At the r2SCAN level, C_F in α-calcium fluoride (remark: this charge state isn't settled) shows a nearest-neighbour C–F distance, charge state +1 of 1.46 Å, a displacement of C from the lattice site in charge state +1 of 0.35 Å, a nearest-neighbour C–Ca distance, charge state -1 of 2.36 Å, a displacement of C from the lattice site in charge state -1 of 0.00 Å, a nearest-neighbour C–Ca distance, charge state -2 of 2.27 Å and a displacement of C from the lattice site in charge state -2 of 0.00 Å.